{"compound": "monoclinic ZrO2", "space_group": "P21/c", "system": "Sr on Zr's site, charge -1, spin 1/2, about C1 symmetry, nucleus: Sr with 7 O at 2.29 to 2.49 Å, part of the defect, 2.38 Å from the atom with the most spin", "method": "DD-PBE0 on HSE06 geometries", "remark": "this charge is never the stable one; the isotropic part lacks core polarization", "isotropic ⁸⁷Sr hyperfine coupling a [MHz]": -16.5, "axial ⁸⁷Sr hyperfine coupling b (A∥ = a + 2b) [MHz]": -5.29}
{"compound": "monoclinic hafnium oxide", "space_group": "P21/c, no. 14", "system": "N_O–Sr_Hf pair, charge +2, spin 1/2, on the O site with 3 Hf at a mean 2.08 Å, about C1 symmetry, nucleus: Sr with 7 O at 2.27 to 3.03 Å and 1 N at 2.99 Å, part of the defect, 2.99 Å from the atom with the most spin", "method": "DD-PBE0 on HSE06 geometries", "remark": "the isotropic part lacks core polarization", "isotropic ⁸⁷Sr hyperfine coupling a [MHz]": 0.45, "axial ⁸⁷Sr hyperfine coupling b (A∥ = a + 2b) [MHz]": -0.11}
{"compound": "tetragonal strontium titanate", "space_group": "I4/mcm, no. 140", "system": "Rh_Ti center, charge +1, spin 1, about C1 symmetry, nucleus: Sr with 12 O at 2.66 to 2.86 Å, 3.38 Å from the atom with the most spin", "method": "DD-PBE0 on HSE06 geometries", "remark": "some of the distortion may be the host's own; the isotropic part lacks core polarization", "isotropic ⁸⁷Sr hyperfine coupling a [MHz]": -0.98, "axial ⁸⁷Sr hyperfine coupling b (A∥ = a + 2b) [MHz]": -0.26}
{"compound": "ordered Hf0.5Zr0.5O2", "space_group": "Pc, no. 7", "system": "Sc_Hf–Sr_Hf pair, polar orthorhombic phase, Hf and Zr in alternate (001) planes, charge 0, spin 1/2, about C1 symmetry, nucleus: Sr with 8 O at 2.32 to 3.12 Å, part of the defect, 2.32 Å from the atom with the most spin", "method": "PBEsol on HSE06 geometries", "remark": "a lower, rearranged state exists; the isotropic part lacks core polarization", "isotropic ⁸⁷Sr hyperfine coupling a [MHz]": -14.0, "axial ⁸⁷Sr hyperfine coupling b (A∥ = a + 2b) [MHz]": -7.68}